1. Au$_{2}$Cu$_{2}$SnSb (I4mm, tetragonal), +2% biaxial strain in the (001) plane, other dimensions held: DFT-r2SCAN softest optical mode frequency at q = 0 (negative if unstable) -31.50 cm⁻¹